First-principles data

Q: What does r²SCAN give for the Ge_{Y}–N_{O} center in cubic yttrium oxide [Ia-3] (charge +4, C1 symmetry, local vibrational mode: the 3rd highest of 4 found about its light atoms)?
A: The vibration angle of the defect's N atom from a ⟨100⟩ direction is 17 °.

Task: estimate the r²SCAN result for interstitial Li next to interstitial O in diamond cubic Si [Fd-3m] (charge +1, Cs symmetry, local vibrational mode: the 3rd highest of 4, mainly a stretch of O-Li).
Answer: vibration angle of the defect's Li atom from a ⟨100⟩ direction 26 °